DFT results

Compound  Symmetry  Case  Functional  Remark  Result  experiment
TaTe4  P4/mcc  -  r²SCAN  doubtful: it includes the strain energy of another functional's geometry  formation energy per atom -0.28 eV/atom  -
Al2B2N3As  Pmm2  -  HSE06@PBE  -  calculated lowest direct bandgap 2.038 eV  -
ordered Zr0.5Ti0.5Se2  P2_1, monoclinic  -  GGA-PBE  -  average distance from the Se site to its first coordination shell 2.705 Å  -
A15 trichromium silicide  -  +6.75% shear deformation between [110] and [001]  r²SCAN  -  D(E) averaged from about 0.2 eV below to about 0.2 eV above EF 0.655 states/eV per atom; ΔE vs. the undeformed cell 25.07 meV/atom; τ 10.54 GPa  -
rock-salt germanium monotelluride  -  -  LDA (VWN)  -  calculated E_gap 0.35 eV  GeTe (R3m): optical gap = 0.8 eV (crystalline, approximate absorption edge, probably Burstein-shifted above the true gap)
TaRu3  Pm-3m, cubic  -  r²SCAN  -  formation energy per atom -0.20 eV/atom  -
LuAlGa2O6  Cm  -  r²SCAN  doubtful  hole effective mass mh* harmonically averaged over directions 1.002 mₑ  -
ordered Si0.5Ge0.5  P3m1, trigonal  -  GFN1-xTB (tight binding)  -  C33 143.8 GPa; C44 35.26 GPa; ν_VRH 0.280; Vickers hardness (empirical model) 6.030 GPa; aggregate compressional wave velocity VP 6.006 km s⁻¹; polycrystalline transverse sound velocity 3.321 km s⁻¹  -
MgHf2O5  Cmcm, orthorhombic  +1.5% uniaxial deformation along [001]  PET-OMat-S (machine-learned potential)  -  average volume per atom 13.6 Å³/atom  -
Cd4SSe2Te  C2/m  -  PET-OMAD-S (machine-learned potential)  -  lowest optical phonon frequency at Γ (imaginary shown as negative) 31.53 cm⁻¹  -
molybdenum phosphide  P-6m2, hexagonal  biaxially strained by +1.2% in the (0001) plane  PET-MAD-S 1.6 (machine-learned potential)  -  ΔE vs. the undeformed cell 4.409 meV/atom; avg. in-plane stress (+ = tension) 4.071 GPa  -
Al6SbAs5  P3m1, trigonal  -  GFN1-xTB (tight binding)  without LO-TO splitting  highest phonon wavenumber at q = 0 (without LO–TO splitting) 410 cm⁻¹  -